Calculated properties

According to r2SCAN, Bi interstitial in a-Al₂O₃ (charge -1, mean over cells' lowest sites) (remark: this method missed its lab check; a learned potential made the glass) has a shortest Bi–X distance (X = any atom) of 2.33 Å.